| Formula | Case | Theory | Remark | Surface-normal component of the infrared intensity per cell [km/mol] |
|---|---|---|---|---|
| (101) surface of α-cristobalite SiO2 with 4.9 Q³ silanols/nm² | band of the torsion of OH bonded to Si (mixed with the motion of the slab's own bonds; the highest in wavenumber of 3 such; one mode per cell) at the reacting site after the step Si-O-H* + HfCl4 → Si-O-HfCl3* + HCl (earlier: SiCl4 binds at O-H and loses Cl as HCl, then H2O replaces the grafted group's Cl with OH, releasing HCl (three times)), 1.6 nm² cell | GGA-PBEsol | not checked against measurements; the product may have lower forms; less sure, as it couples to atoms that were held | 9.2 |
| otherwise hydrogen-covered silicon (111) face | band of the Si-H stretch of SiH bonded to three Si (2 modes per cell) beside the reacting site before the step SiH2Cl2(g) → SiHCl2* + H* (at two neighbouring top atoms (bare Si and bare Si)), 1.2 nm² cell | GGA-PBEsol | not checked against measurements | 21 |